| Formula | Symmetry | Theory | Average distance between Ni and its 8 nearest neighbours [Å] |
|---|---|---|---|
| monoclinic Ni2AgCuSn4 | P2/m | DFT (PBEsol) | 2.602 |